Computed values

1. PbS(10-10) surface (space group P6_3mc, #186), 10.7 Å thick: DFT (LDA) (remark: doubtful: it includes the strain energy of another functional's geometry) surface energy 0.43 J/m2
2. zinc-blende MgSe (space group F-43m), (110) surface, 10.5 Å film: DFT-PBE ionization energy 6.13 eV
3. LaS (space group I4/mmm): WC density of states within about 0.4 eV of the Fermi level 0.486 states/eV per atom
4. LuLaTe6 (space group Amm2, #38), 2D sheet, 2 monolayers: PBE+D3(BJ) mean distance to the nearest neighbour 3.105 Å, height between the outermost atoms 21.97 Å, mean spacing of the layers 12.77 Å